DFT results

a-InGaZnO (In:Ga:Zn = 4:1:1), O atom (bonded to 3 In and 1 Zn; 3.35 Å from the defect) at an O vacancy (charge 0; the missing O was bonded to 2 In and 2 Ga; nearest metals Ga at 1.5 Å, Ga at 1.7 Å, In at 2.3 Å, In at 2.4 Å and Ga at 3.4 Å)
functional: LAK on r²SCAN geometries
remark: such values missed their lab check; a learned potential made the glass; the structure isn't a minimum in HSE06
C_Q (e²qQ/h) of ¹⁷O: -2.22 MHz

amorphous ternary oxide containing indium and zinc in a mole ratio of 1 to 2, O atom (bonded to 1 In and 3 Zn; 2.88 Å from the defect) at interstitial H (charge -1; as H on metal; nearest metals Zn at 1.6 Å, In at 2.3 Å, In at 2.5 Å, Zn at 2.8 Å and In at 3.1 Å)
functional: r2SCAN
remark: such values missed their lab check; a learned potential made the glass; the structure isn't a minimum in HSE06; usually not the lowest form at this charge; includes a lasting rearrangement of the glass
C_Q (e²qQ/h) of ¹⁷O: 2.44 MHz
EFG asymmetry parameter η: 0.52

amorphous ternary oxide containing gallium and zinc in a mole ratio of 1 to 2, O atom (bonded to 4 Zn; 3.34 Å from the defect) at an O vacancy (charge +2; the missing O was bonded to 1 Ga and 3 Zn; nearest metals Ga at 2.1 Å, Zn at 2.2 Å, Zn at 2.4 Å, Zn at 3.1 Å and Zn at 3.1 Å)
functional: HSE06 on r²SCAN geometries
remark: such values missed their lab check; a learned potential made the glass
C_Q (e²qQ/h) of ¹⁷O: 3.51 MHz

amorphous In-Zn oxide (In:Zn = 2:1), O atom (bonded to 3 In and 1 Zn; 2.47 Å from the defect) at interstitial H (charge -1; as H on metal; nearest metals Zn at 1.7 Å, In at 2.0 Å, Zn at 2.7 Å, In at 2.8 Å and In at 3.2 Å)
functional: LAK on r²SCAN geometries
remark: such values missed their lab check; a learned potential made the glass; usually not the lowest form at this charge
C_Q (e²qQ/h) of ¹⁷O: 2.74 MHz

amorphous In-Ga-Zn oxide (In:Ga:Zn = 1:3:2), O atom (bonded to 2 Ga and 2 Zn at 1.90 to 2.14 Å), defect-free, quenched sample 1
functional: LAK on r²SCAN geometries
remark: such values missed their lab check; a learned potential made the glass
C_Q (e²qQ/h) of ¹⁷O: -2.89 MHz

amorphous InGaZnO4, O atom (bonded to 1 Ga and 2 Zn; 3.23 Å from the defect) at interstitial H (charge -1; as a hydroxyl; nearest metals Zn at 2.3 Å, Ga at 2.3 Å, Ga at 2.5 Å, Ga at 2.6 Å and Zn at 2.9 Å)
functional: HSE06 on r²SCAN geometries
remark: such values missed their lab check; a learned potential made the glass; it may ionize in a larger cell; metals trap two of the electrons, and in HSE06 such forms are almost never as stable as charge +1
C_Q (e²qQ/h) of ¹⁷O: 4.56 MHz

amorphous In-Ga-Zn oxide (In:Ga:Zn = 1:1:4), O atom (bonded to 1 In and 3 Zn at 1.93 to 2.13 Å), defect-free, quenched sample 2
functional: LAK on r²SCAN geometries
remark: such values missed their lab check; a learned potential made the glass
C_Q (e²qQ/h) of ¹⁷O: 2.46 MHz

amorphous In-Ga-Zn oxide (In:Ga:Zn = 2:1:1), O atom (bonded to 3 In; 2.84 Å from the defect) at interstitial H (charge -1; as H on metal; nearest metals In at 1.9 Å, In at 2.0 Å, Ga at 3.2 Å, Ga at 3.3 Å and In at 3.3 Å)
functional: r2SCAN
remark: such values missed their lab check; a learned potential made the glass; usually not the lowest form at this charge
C_Q (e²qQ/h) of ¹⁷O: 5.35 MHz
EFG asymmetry parameter η: 0.08

a-InGaZnO (In:Ga:Zn = 5:1:6), O atom (bonded to 2 In and 1 Zn; to 2 In and 2 Zn without the defect; 2.22 Å from the defect) at an O vacancy (charge +2; the missing O was bonded to 4 In; nearest metals In at 1.8 Å, In at 2.2 Å, In at 2.2 Å, In at 2.8 Å and In at 3.6 Å)
functional: HSE06 on r²SCAN geometries
remark: such values missed their lab check; a learned potential made the glass; includes a lasting rearrangement of the glass
C_Q (e²qQ/h) of ¹⁷O: 5.14 MHz

amorphous In-Zn oxide (In:Zn = 1:1), O atom (bonded to 3 In and 1 Zn; 3.81 Å from the defect) at an O vacancy (charge +2; the missing O was bonded to 3 In and 1 Zn; nearest metals Zn at 2.1 Å, In at 2.2 Å, In at 2.5 Å, In at 2.7 Å and Zn at 3.4 Å)
functional: LAK on r²SCAN geometries
remark: such values missed their lab check; a learned potential made the glass
C_Q (e²qQ/h) of ¹⁷O: -1.98 MHz

amorphous ternary oxide containing gallium and zinc in a mole ratio of 5 to 1, O atom (bonded to 4 Ga; 3.04 Å from the defect) at an O vacancy holding one H (charge +1; as H on metal; the missing O was bonded to 3 Ga; nearest metals Ga at 2.0 Å, Ga at 2.4 Å, Ga at 2.5 Å, Ga at 3.1 Å and Zn at 3.5 Å)
functional: HSE06 on r²SCAN geometries
remark: such values missed their lab check; a learned potential made the glass
C_Q (e²qQ/h) of ¹⁷O: 2.33 MHz

amorphous ternary oxide containing indium and zinc in a mole ratio of 1 to 3, O atom (bonded to 4 Zn at 1.91 to 2.14 Å), pristine structure from quench run 4
functional: r2SCAN
remark: such values missed their lab check; a learned potential made the glass
C_Q (e²qQ/h) of ¹⁷O: 4.00 MHz
EFG asymmetry parameter η: 0.09

a-InGaZnO (In:Ga:Zn = 2:1:2), O atom (bonded to 1 In and 3 Zn; 3.14 Å from the defect) at interstitial H (charge -1; as H on metal; nearest metals Zn at 1.7 Å, In at 1.8 Å, In at 2.4 Å, In at 3.1 Å and Zn at 3.6 Å)
functional: LAK on r²SCAN geometries
remark: such values missed their lab check; a learned potential made the glass; usually not the lowest form at this charge; the sign means little, as η is near 1
C_Q (e²qQ/h) of ¹⁷O: 2.44 MHz

a-InGaZnO (In:Ga:Zn = 10:1:1), O atom (bonded to 4 In; to 3 In without the defect; 2.52 Å from the defect) at interstitial H (charge -1; as H on metal; nearest metals In at 1.8 Å, In at 1.9 Å, Ga at 3.1 Å, Ga at 3.3 Å and In at 3.3 Å)
functional: r2SCAN
remark: such values missed their lab check; a learned potential made the glass; usually not the lowest form at this charge; includes a lasting rearrangement of the glass
C_Q (e²qQ/h) of ¹⁷O: 3.13 MHz
EFG asymmetry parameter η: 0.53

amorphous ternary oxide containing indium and gallium in a mole ratio of 1 to 1, O atom (bonded to 2 In and 1 Ga at 1.82 to 2.14 Å), pristine structure from quench run 2
functional: HSE06 on r²SCAN geometries
remark: such values missed their lab check; a learned potential made the glass
C_Q (e²qQ/h) of ¹⁷O: 5.91 MHz

a-InGaZnO (In:Ga:Zn = 1:1:2), O atom (bonded to 1 In, 1 Ga and 2 Zn; 3.36 Å from the defect) at an O vacancy (charge +2; the missing O was bonded to 1 Ga and 2 Zn; nearest metals Zn at 2.4 Å, Zn at 2.5 Å, Ga at 3.0 Å, Zn at 3.6 Å and Zn at 3.6 Å)
functional: HSE06 on r²SCAN geometries
remark: such values missed their lab check; a learned potential made the glass
C_Q (e²qQ/h) of ¹⁷O: -3.44 MHz